DFT results

[RPBE on rescaled rev-vdW-DF2 geometries] atomic oxygen occupying a subsurface interstice of aluminum/ruthenium-terminated RuAl(110), O coverage 5.3 atoms/nm² (4 per cell), most weakly bound atom at its most stable site 2.15–4.3 Å below the surface, the rest staying adsorbed (remark: the same calculation in rev-vdW-DF2 missed its lab check on pure metals): ΔE relative to on-surface O = 2.29 eV